* Si5C4Ge (I-4m2), P substituting for C (site 1 of 2), 12.5% P: r2SCAN lattice constant a 3.181 Å, lattice constant c 24.93 Å, mean distance from the doped site to its 4 nearest neighbours 2.287 Å, change in volume per atom 5.761 %
* orthorhombic ordered TiW0.5Mo0.5Si2 (#25), Sb(Si) (next to 2 Mo, 6 Si, 3 Ti and 1 W), 6.25% Sb doping: r2SCAN lattice constant a 3.151 Å, lattice constant b 7.759 Å, lattice constant c 4.894 Å, mean distance from the doped site to its 12 nearest neighbours 2.874 Å, change in volume per atom 2.216 %
* Ti2VCN2 (P-3m1), Bi substituting for V, 1 in 4: PBE lattice constant a 3.068 Å, lattice constant c 7.534 Å, mean distance from the doped site to its 6 nearest neighbours 2.298 Å
* GaAlAs2 (Cm), Si substituting for As (site 2 of 6), 8.33% Si: PBE lattice constant a 17.78 Å, lattice constant b 4.042 Å, lattice constant c 8.148 Å, mean distance from the doped site to its 4 nearest neighbours 2.439 Å, change in volume per atom -0.202 %
* rhombohedral BiAlO3 (#161), Hf(Bi), 12.5% Hf doping: r2SCAN lattice constant a 5.343 Å, lattice constant c 13.24 Å, mean distance from the doped site to its 6 nearest neighbours 2.164 Å, change in volume per atom -1.664 %
* CuInSn2O6 (R3): r2SCAN lattice constant a 5.405 Å, lattice constant c 14.73 Å, density 6.840 g/cm³, mean distance to the nearest neighbour 2.047 Å, mean distance from Sn to its 6 nearest neighbours 2.089 Å
* trigonal NbMo2 (#164): PBEsol lattice constant a 3.036 Å, lattice constant c 6.171 Å
* rock-salt InSb (Fm-3m): PBEsol lattice constant a 6.037 Å, density 7.143 g/cm³, mean distance to the nearest neighbour 3.018 Å, mean distance from In to its 6 nearest neighbours 3.018 Å [experiment: InSb (F-43m): density = 5.775 g/cm³ (298 K)]